crystal, case, theory, remark, result
Al segregated to the coincidence interface between Ru(0001) and O-terminated alpha-quartz SiO2(0001), "areal solute density 1/0.82 nm⁻², commensurate 13:4 surface cells, θ = 13.9°, ε(SiO2) = -0.9%, -0.9%", DFT (r2SCAN), "not checked against measurements; an idealized interface, with no sites tried inside the SiO2; may depend strongly on the coverage; the fracture surfaces are metastable; the bare oxygen-rich face may have a lower form", free-surface segregation energy from a substitutional site in bulk Ru (negative if bound) (solute on the Ru fracture surface) -1.03 eV
SiH2Cl2 adsorbed on Si-terminated IrSi(011) (axes b < a < c) precovered with 2.5 CH2CHCH2 per nm², in-plane cell area 1.57 nm², rev-vdW-DF2, this method missed its lab check on clean surfaces; an adsorbed state may be short-lived, change in adsorption energy from the clean surface (positive if weaker) 0.07 eV
non-crystalline Al2O3 layer over a non-crystalline InGa3Zn2O8 underlayer, "O atom (bonded to 1 Al at 1.78 Å, 1 Ga at 1.87 Å and 1 In at 2.35 Å; bonded to the added Al; 3.9 Å into the amorphous InGa3Zn2O8 from the interface) at Al on Ga's site (charge 0; 2.1 Å into the amorphous InGa3Zn2O8 from the interface) in a stack", HSE06 ΔSCF, atoms' shifts narrowly missed their lab check; one small model of the interface, core-level O 1s binding-energy shift (relative to the mean line inside the amorphous InGa3Zn2O8 without the defect) -0.20 eV
gallium nitride, "As_N-H_i associate, charge 0, spin 1/2, about Cs symmetry, nucleus: Ga with 1 H at 1.82 Å and 3 N at 1.96 to 1.97 Å, with the most spin", PBEsol on HSE06 geometries, this charge is never the stable one; the isotropic part lacks core polarization, isotropic ⁶⁹Ga hyperfine coupling a 1997 MHz; axial ⁶⁹Ga hyperfine coupling b (A∥ = a + 2b) 78.5 MHz
"6-atom Ir cluster on hydroxylated α-Al2O3(0001), with 15.3 bridging OH per nm²", "minimum-energy configuration found, non-reacted with the surface", HSE06+D3(BJ)//r²SCAN+rVV10, the same calculation in r2SCAN+rVV10 missed its lab check; the intact adatom is only metastable, binding energy per atom against isolated adatoms (positive if bound) 2.59 eV
aqueous Si-N scission with the H3PO4/H3O⁺ pair as the etchant (Si(CH2SiH3)(OH)2-NHSiH3 cluster for SiCN), "extra explicit H2O: 3, etchant: 1 mol/L, preassociated, mechanism: associative", ωB97M-V/C-PCM//B3LYP-D4, this method missed its lab check, "Gibbs energy of the reactant complex relative to the separated reactants (25 °C) 14.9 kJ/mol; Gibbs energy of the first transition state relative to the separated reactants (Si-O forms, 25 °C) 51.0 kJ/mol; Gibbs energy of the intermediate relative to the separated reactants (adduct, 25 °C) 20.7 kJ/mol; Gibbs energy of the product complex relative to the separated reactants (25 °C) -51.1 kJ/mol"
"Y on the Hf sublattice at the 180° domain boundary on (010) in polar orthorhombic HfO2 (Pca2_1, No. 29)", "tetragonal pattern not reversed, polar layers in register, biaxially strained -2% across the polar axis, charge -1, defect at (0, 0, 0) of the non-polar parent's unit cell, 52 Å² of wall per defect", HSE06 on r²SCAN+rVV10 geometries, "not checked against measurements; the wall is held partway through a step, so it depends on the defects' spacing; uncorrected for its images' field, which can attract the wall", binding energy to the wall (positive if they attract) 0.202 eV
layered hexagonal (held flat) Al0.75Sc0.25N with Si on 8.33% of the cation sites and C on 8.33% of the anion sites, "stress-free, one quasi-random Al32Sc12Si4C4N44 cell", DFT (LDA), not checked against measurements, energy relative to the wurtzite phase 120.5 meV per formula unit
amorphous In-Ga-Zn oxide (In:Ga:Zn = 1:3:6), "O atom (of a hydroxyl; neighbours Zn at 1.97 Å (which has 4 O), Zn at 2.10 Å (3 O), Zn at 2.12 Å (4 O); H at 0.973 Å; 0.97 Å from the defect) at interstitial H (charge -1; as a hydroxyl; nearest metals Zn at 2.6 Å, Zn at 2.7 Å, Zn at 2.9 Å, Ga at 3.0 Å and In at 3.2 Å)", DFT (r2SCAN), "such values missed their lab check; a learned potential made the glass; it may ionize in a larger cell; metals trap two of the electrons, and in HSE06 such forms are almost never as stable as charge +1", quadrupole coupling C_Q of ¹⁷O -6.91 MHz; field-gradient asymmetry η 0.50
amorphous Ta2O5 with a surface OH density of 4.7 nm⁻², "C atom (in C8H20N2OTa; bonded to 2 H, N and C; C-N 1.47 Å, C-C 1.52 Å) of the adsorbed product of the step O-Ta(NtBu)(NEt2)2* + H2O → O-Ta(NtBu)(NEt2)(OH)* + HNEt2 (earlier: Ta(NtBu)(NEt2)3 binds at O-H and loses NEt2 as HNEt2), surface concentration Γ = 0.79 nm⁻²", PBEsol ΔSCF on r²SCAN+rVV10 geometries, "its lab check passed, but had no case like this; one small patch, and a learned potential made the glass; the surface is metastable, as it has a lower form; the product may have lower forms", "core-level C 1s binding energy (from the vacuum level of the adsorbate-free surface, calibrated to one measured line) 290.75 eV"
"Ge(100)-(2×1), with one H on each dimer atom", "gain peak (mostly the antisymmetric C-H stretch of CH3 bonded to N) in the infrared difference spectrum (after less before, reacting groups only, field normal to the surface, 20 cm-1 line width) of the step Ge-H* + Hf(NEtMe)4 → Ge-NEtMe* + HfH(NEtMe)3, 1.3 nm² cell", r²SCAN+rVV10, the product may have lower forms, harmonic wavenumber 3078 cm-1
"MFM capacitor at V = 0 (film: Pca21 HfO2 (001), both electrodes: Pt (110))", "8 cation planes thick, fcc Pt strained to fit the film, abrupt single-domain model, polarization counted from cubic fluorite, polarized from bottom to top, with one O moved from the film's outermost layer into the electrode at the bottom interface, one per 79 Å², neutral cell, planes counted from the interface that the polarization points away from", r²SCAN+rVV10, not checked against measurements; the electrode is strained by up to 6.2%; an electrode reconstructed; the defect may be spread over several sites, mean cation Bader charge in cation plane 1 2.56 e; mean cation Bader charge in cation plane 2 2.65 e; mean cation Bader charge in cation plane 3 2.65 e; mean cation Bader charge in cation plane 4 2.65 e; mean cation Bader charge in cation plane 5 2.66 e; mean cation Bader charge in cation plane 6 2.66 e